First-principles data

Formula	Space group	Case	Method	Remark	Density of states effective mass of holes calculated with the HSE06 hybrid functional [m_0]
AgGe(NH3)I3	Cc	carriers: holes	HSE06 with spin-orbit coupling where it matters, at 300 K	-	0.47
tetragonal AgTmS2	I41md, No. 109	-	HSE06 with spin-orbit coupling where it matters, at 300 K	without spin-orbit coupling	1.83